crystal, space group, method, remark, Na₄ZnAs₂–Na₄ZnP₂ mixing energy (R-3m endmembers as reference) [meV/atom]
AsNa₄PZn, "R3m, #160", SCAN, doubtful: it includes the strain energy of another functional's geometry, 1.408